Simulation summary

[hybrid DFT (HSE06)] La2Pd3InSn4 (P-4m2), neutral In-on-Sn antisite defect (site 1 of 3), 30-atom cell: density of states within about 0.4 eV of the Fermi level = 0.316 states/eV per atom
[DFT (r2SCAN)] Hf2NbVN4 (P3m1), C replacing N (next to 3 Nb and 3 V), 1 in 16: density of states within about 0.4 eV of the Fermi level = 0.343 states/eV per atom
[r²SCAN+rVV10] Hf3TaRu4 (P4/mmm): density of states within about 0.4 eV of the Fermi level = 0.565 states/eV per atom
[DFT (r2SCAN)] Sc3InO2 (Pmmn): density of states within about 0.4 eV of the Fermi level = 0.337 states/eV per atom
[DFT-PBEsol] HfRh6Ge3P (P-6m2), As substituting for Ge, 1 in 9: density of states within about 0.4 eV of the Fermi level = 0.474 states/eV per atom
[DFT (r2SCAN)] SnCd3SSe3 (Fmm2): density of states within about 0.4 eV of the Fermi level = 0.131 states/eV per atom
[DFT-PBEsol] K2NbSnO6 (Fm-3m), Ta replacing Nb, 1 in 4: density of states within about 0.4 eV of the Fermi level = 0.494 states/eV per atom
[DFT (r2SCAN)] hP12-tungsten diboride, Y replacing W, 6.25% Y: density of states within about 0.4 eV of the Fermi level = 0.251 states/eV per atom
[hybrid DFT (HSE06)] CaAu6Ga2 (P-31m), neutral native Ga interstitial, 27-atom cell: density of states within about 0.4 eV of the Fermi level = 0.248 states/eV per atom
[r²SCAN+SOC] CoIn6 (P4/mmm), Mg replacing In (site 2 of 3), 1 in 24: density of states within about 0.4 eV of the Fermi level = 0.565 states/eV per atom
[DFT (r2SCAN)] Co2NiAl (P4/mmm), Cd replacing Al, 1 in 8: density of states within about 0.4 eV of the Fermi level = 0.709 states/eV per atom, spin polarisation near the Fermi level = -59.45 %, net spin moment of the cell = 25.8 μB, largest spin moment on one atom = 1.738 μB
[hybrid DFT (HSE06)] Ti2Zr2MoC5 (R3m), Lu replacing Zr (site 1 of 2), 1 in 8: density of states within about 0.4 eV of the Fermi level = 0.163 states/eV per atom
[DFT (r2SCAN)] NbPtAg4 (P2/m): density of states within about 0.4 eV of the Fermi level = 0.612 states/eV per atom, shear modulus (Hill average) = 21.66 GPa, Young's modulus (Hill average) = 61.88 GPa, Poisson's ratio (Hill average) = 0.429, longitudinal speed of sound in a polycrystal = 3.837 km/s, transverse speed of sound in a polycrystal = 1.356 km/s
[DFT-PBEsol] La4Te2SeS (P2/m), P replacing Se, 1 in 4 (remark: doubtful: the average over energy may be far from the value at the Fermi level itself, and can even change the other way): density of states within about 0.4 eV of the Fermi level = 0.506 states/eV per atom
[hybrid DFT (HSE06)] Y3NiAl3 (P-1): density of states within about 0.4 eV of the Fermi level = 0.639 states/eV per atom
[r²SCAN+rVV10] NiAs-type nickel polonide: density of states within about 0.4 eV of the Fermi level = 0.599 states/eV per atom